r²SCAN gives Ba₆Lu₂Mo₃O₁₈ (R3̄m, #166) a formation enthalpy of -3.02 eV per atom. r²SCAN gives YCoC (P42/mmc) a Bader volume averaged over Y sites of 14.4 Å3, a Bader volume averaged over Co sites of 17.3 Å3 and a Bader volume averaged over C sites of 14.1 Å3. r²SCAN gives PbAlO(AsO₄) (C2/c, #15) a m_e* of 1.10 m₀. r2SCAN+rVV10 predicts that C₇H₁₄N₂O₄ (P1̄, #2) has a C 2p electron count per atom (filled states) of 2.7, a C 2p-band center vs. VBM (occupied states) of -4.92 eV, a H 1s electron count per atom (filled states) of 0.6, a H 1s-band center vs. VBM (occupied states) of -5.60 eV, an O 2p electron count per atom (filled states) of 4.9 and an O 2p-band center vs. VBM (occupied states) of -2.70 eV. r²SCAN gives Pt5Ge (C2/m) a Pt 5d PDOS at E_F (states/eV/Pt atom) of 0.70, a Ge 4s PDOS at E_F (states/eV/Ge atom) of 0.083 and a Ge 4p PDOS at E_F (states/eV/Ge atom) of 0.18. r2SCAN+rVV10 gives C₉H₇BrCl₃N₃ (P2₁, #4) a Bader volume averaged over C sites of 8.6 Å3, a Bader volume averaged over H sites of 6.5 Å3, a Bader volume averaged over N sites of 13.2 Å3, a Bader volume averaged over Br sites of 36.8 Å3 and a Bader volume averaged over Cl sites of 29.3 Å3. r2SCAN+rVV10 predicts that BaZrBi₂ (R3̄m, #166) has a DOS(E_F) (with SOC) of 0.26 per eV per atom. r²SCAN gives Li₂ZrAs₂ (P3̄m1, #164) a L* value of 71, an a* of 0.00, a b* value of 23 and a chroma (C*_ab) of 23.